Simulation summary

1. V_Si near the interface of a pseudomorphic Si$_{0.5}$Ge$_{0.5}$ epilayer on Si(001), at a depth of 2.1 Å in the Si$_{0.5}$Ge$_{0.5}$ from interface 1, with 1 Ge + 3 Si as nearest neighbors: TASK (remark: one site in one model; the same calculation in HSE06 missed its lab check) defect transition level (0/-1) above E$_{V}$ of Si$_{0.5}$Ge$_{0.5}$ 0.23 eV, defect transition level (-1/-2) above E$_{V}$ of Si$_{0.5}$Ge$_{0.5}$ 0.60 eV
2. O vacancy near the interface of SiO$_{2}$ on Si$_{0.5}$Ge$_{0.5}$(001) at the in-plane lattice constant of Si, layer: amorphous SiO$_{2}$, distance from interface 1: 0.4 Å, bonded atoms: 2 Si: HISS (remark: one site in one model; one charge is only metastable; the same calculation in HSE06 missed its lab check) defect transition level (+2/+1) above E$_{V}$ of Si$_{0.5}$Ge$_{0.5}$ -0.04 eV, defect transition level (+2/0) above E$_{V}$ of Si$_{0.5}$Ge$_{0.5}$ -1.44 eV, defect transition level (+1/0) above E$_{V}$ of Si$_{0.5}$Ge$_{0.5}$ -2.85 eV
3. Si dangling bond (backed by two Si and one Ge) with N in place of the Si near the interface of HfO2/SiO2 on Si0.5Ge0.5(001) strained to Si, 0.6 Å into Si$_{0.5}$Ge$_{0.5}$ from interface 1 (top (001) face of Si$_{0.5}$Ge$_{0.5}$, in contact with SiO$_{2}$): DFT (r2SCAN) (remark: one site in one model; one charge is only metastable; the same calculation in HSE06 missed its lab check) defect transition level (-1/-2) above E$_{V}$ of Si$_{0.5}$Ge$_{0.5}$ 0.55 eV